Calculated properties

Calculations on CsMnP (space group P4/nmm, tetragonal) (temperature: 600 K) with r2SCAN+rVV10 yield a lattice thermal conductivity of 1.7 W/(m K), an isotopically pure lattice thermal conductivity of 1.7 W/(m K), a lattice thermal conductivity in 100 nm grains of 1.4 W/(m K), a lattice thermal diffusivity of 1.1 mm²/s, an isochoric heat capacity of 1.55 MJ/(m³ K) and a heat capacity weighted anharmonic linewidth percent of frequency of 2.7. Calculations on Cu2MgSiS4 (space group I-42m) (at 600 K) with DFT (r2SCAN) yield a lattice thermal conductivity of 2.7 W/(m K), an isotopically pure lattice thermal conductivity of 2.7 W/(m K), a lattice thermal conductivity in 100 nm grains of 1.8 W/(m K), a lattice thermal diffusivity of 1.3 mm²/s, an isochoric heat capacity of 2.15 MJ/(m³ K) and a heat capacity weighted anharmonic linewidth percent of frequency of 6.2. Calculations on La2NbO6Rb (space group C2/m, monoclinic) (temperature: 600 K) with DFT (r2SCAN) yield a lattice thermal conductivity (a) of 1.9 W/(m K), a lattice thermal conductivity (b) of 2.4 W/(m K) and a lattice thermal conductivity (c) of 1.6 W/(m K). Calculations on F4MnRb (space group P2_1/c, monoclinic) (temperature: 300 K) with r2SCAN+U yield a lattice thermal conductivity of 1.1 W/(m K), an isotopically pure lattice thermal conductivity of 1.1 W/(m K), a lattice thermal conductivity in 100 nm grains of 1.0 W/(m K), a lattice thermal diffusivity of 0.45 mm²/s, an isochoric heat capacity of 2.33 MJ/(m³ K) and a heat capacity weighted anharmonic linewidth percent of frequency of 5.5. With r2SCAN+U, we obtain for lithium nickel phosphate (LiNiPO4) (space group Cmcm, orthorhombic) (temperature: 600 K) a lattice thermal conductivity of 4.7 W/(m K), an isotopically pure lattice thermal conductivity of 4.7 W/(m K), a lattice thermal conductivity in 100 nm grains of 3.9 W/(m K), a lattice thermal diffusivity of 1.2 mm²/s, an isochoric heat capacity of 3.79 MJ/(m³ K) and a heat capacity weighted anharmonic linewidth percent of frequency of 6.2. Calculations on Sr2YMn3O8 (space group P4/mmm) (at 300 K) with r2SCAN+U (remark: metallic, and in good metals electrons carry most of the heat; the lattice part leaves out scattering by electrons, so may be too high) yield a lattice thermal conductivity (a) of 5.5 W/(m K), a lattice thermal conductivity (b) of 5.5 W/(m K) and a lattice thermal conductivity (c) of 3.0 W/(m K). With DFT (r2SCAN), we obtain for Cu2F5 (space group C2/c, monoclinic) (temperature: 300 K) a lattice thermal conductivity of 5.1 W/(m K), an isotopically pure lattice thermal conductivity of 5.1 W/(m K), a lattice thermal conductivity in 100 nm grains of 4.0 W/(m K), a lattice thermal diffusivity of 1.6 mm²/s, an isochoric heat capacity of 3.16 MJ/(m³ K) and a heat capacity weighted anharmonic linewidth percent of frequency of 2.8. With DFT (r2SCAN), we obtain for chromium sesquiselenide (Cr2Se3) (space group P-31c, trigonal) (temperature: 600 K) (remark: metallic, and in good metals electrons carry most of the heat; the lattice part leaves out scattering by electrons, so may be too high) a lattice thermal conductivity (a) of 3.8 W/(m K), a lattice thermal conductivity (b) of 3.8 W/(m K) and a lattice thermal conductivity (c) of 2.3 W/(m K). Calculations on AsCdSbSn (space group Cc, monoclinic) (temperature: 600 K) with r2SCAN+rVV10 yield a lattice thermal conductivity (a) of 2.2 W/(m K), a lattice thermal conductivity (b) of 2.0 W/(m K) and a lattice thermal conductivity (c) of 2.2 W/(m K). With r2SCAN+rVV10, we obtain for Bi2Ca2Se5 (space group P-3m1, trigonal) (temperature: 600 K) a lattice thermal conductivity of 1.2 W/(m K), an isotopically pure lattice thermal conductivity of 1.2 W/(m K), a lattice thermal conductivity in 100 nm grains of 1.0 W/(m K), a lattice thermal diffusivity of 0.84 mm²/s, an isochoric heat capacity of 1.48 MJ/(m³ K) and a heat capacity weighted anharmonic linewidth percent of frequency of 4.5. Calculations on barium calcium tungsten oxide (Ba2CaWO6) (space group I4/m, tetragonal) (temperature: 300 K) with DFT (r2SCAN) yield a lattice thermal conductivity of 1.5 W/(m K), an isotopically pure lattice thermal conductivity of 1.5 W/(m K), a lattice thermal conductivity in 100 nm grains of 1.4 W/(m K), a lattice thermal diffusivity of 0.64 mm²/s, an isochoric heat capacity of 2.28 MJ/(m³ K) and a heat capacity weighted anharmonic linewidth percent of frequency of 5.0. With r2SCAN+U, we obtain for Ca2CoNbO6 (space group P2_1/c, monoclinic) (temperature: 300 K) a lattice thermal conductivity (a) of 8.1 W/(m K), a lattice thermal conductivity (b) of 7.6 W/(m K) and a lattice thermal conductivity (c) of 8.0 W/(m K). Calculations on BaMnS2 (space group Cmcm) (at 300 K) with r2SCAN+rVV10 yield a lattice thermal conductivity of 1.6 W/(m K), an isotopically pure lattice thermal conductivity of 1.6 W/(m K), a lattice thermal conductivity in 100 nm grains of 1.2 W/(m K), a lattice thermal diffusivity of 1.0 mm²/s, an isochoric heat capacity of 1.55 MJ/(m³ K) and a heat capacity weighted anharmonic linewidth percent of frequency of 4.4. Calculations on O4TiV (space group Pmn2_1, orthorhombic) (temperature: 600 K) with r2SCAN+U yield a lattice thermal conductivity of 5.8 W/(m K), an isotopically pure lattice thermal conductivity of 5.9 W/(m K), a lattice thermal conductivity in 100 nm grains of 4.7 W/(m K), a lattice thermal diffusivity of 1.7 mm²/s, an isochoric heat capacity of 3.35 MJ/(m³ K) and a heat capacity weighted anharmonic linewidth percent of frequency of 5.5. Calculations on La2NiO6Sn (space group P2_1/c, monoclinic) (temperature: 300 K) with r2SCAN+U yield a lattice thermal conductivity of 4.5 W/(m K), an isotopically pure lattice thermal conductivity of 4.5 W/(m K), a lattice thermal conductivity in 100 nm grains of 2.9 W/(m K), a lattice thermal diffusivity of 1.7 mm²/s, an isochoric heat capacity of 2.62 MJ/(m³ K) and a heat capacity weighted anharmonic linewidth percent of frequency of 2.6. With r2SCAN+U, we obtain for CoSnF6 (space group R-3) (at 300 K) a lattice thermal conductivity (a) of 4.8 W/(m K), a lattice thermal conductivity (b) of 4.8 W/(m K) and a lattice thermal conductivity (c) of 6.9 W/(m K). With r2SCAN+rVV10, we obtain for AgSc5Se8 (space group F-43m, cubic) (temperature: 300 K) a lattice thermal conductivity of 2.4 W/(m K), an isotopically pure lattice thermal conductivity of 2.4 W/(m K), a lattice thermal conductivity in 100 nm grains of 1.4 W/(m K), a lattice thermal diffusivity of 1.5 mm²/s, an isochoric heat capacity of 1.56 MJ/(m³ K) and a heat capacity weighted anharmonic linewidth percent of frequency of 1.9. Calculations on CdCu2GeS2Se2 (space group Fmm2, orthorhombic) (temperature: 300 K) with DFT (r2SCAN) yield a lattice thermal conductivity of 3.9 W/(m K), an isotopically pure lattice thermal conductivity of 3.9 W/(m K), a lattice thermal conductivity in 100 nm grains of 1.8 W/(m K), a lattice thermal diffusivity of 2.1 mm²/s, an isochoric heat capacity of 1.81 MJ/(m³ K) and a heat capacity weighted anharmonic linewidth percent of frequency of 3.0. With DFT (r2SCAN), we obtain for Cu3TaTe2S2 (space group Cmm2) (at 600 K) a lattice thermal conductivity of 2.1 W/(m K), an isotopically pure lattice thermal conductivity of 2.2 W/(m K), a lattice thermal conductivity in 100 nm grains of 1.5 W/(m K), a lattice thermal diffusivity of 1.2 mm²/s, an isochoric heat capacity of 1.73 MJ/(m³ K) and a heat capacity weighted anharmonic linewidth percent of frequency of 5.8. As measured, Ga0.25In0.75As (alloy, F-43m) has a thermal conductivity of 0.08 W/(cm K) (polycrystal, 300 K). With r2SCAN+rVV10, we obtain for luzonite-type As4GaIn3 (space group P-43m, cubic) (temperature: 300 K) a lattice thermal conductivity of 18 W/(m K), an isotopically pure lattice thermal conductivity of 18 W/(m K), a lattice thermal conductivity in 100 nm grains of 6.4 W/(m K), a lattice thermal diffusivity of 12 mm²/s, an isochoric heat capacity of 1.47 MJ/(m³ K) and a heat capacity weighted anharmonic linewidth percent of frequency of 1.0. Calculations on SSe3Zn4 (space group R3m, rhombohedral) (temperature: 300 K) with DFT (r2SCAN) yield a lattice thermal conductivity of 15 W/(m K), an isotopically pure lattice thermal conductivity of 16 W/(m K), a lattice thermal conductivity in 100 nm grains of 6.3 W/(m K), a lattice thermal diffusivity of 8.6 mm²/s, an isochoric heat capacity of 1.77 MJ/(m³ K) and a heat capacity weighted anharmonic linewidth percent of frequency of 1.4. With r2SCAN+rVV10, we obtain for AsIn2Sb (space group P-4m2, tetragonal) (temperature: 300 K) a lattice thermal conductivity (a) of 13 W/(m K), a lattice thermal conductivity (b) of 13 W/(m K) and a lattice thermal conductivity (c) of 12 W/(m K). Calculations on AgMg2InSe4 (space group Cm) (at 300 K) with r2SCAN+rVV10 yield a lattice thermal conductivity (a) of 0.78 W/(m K), a lattice thermal conductivity (b) of 1.5 W/(m K) and a lattice thermal conductivity (c) of 0.96 W/(m K). Calculations on Co2GaSbTa2 (space group I-42d, tetragonal) (temperature: 300 K) with DFT (r2SCAN) yield a lattice thermal conductivity (a) of 17 W/(m K), a lattice thermal conductivity (b) of 17 W/(m K) and a lattice thermal conductivity (c) of 15 W/(m K).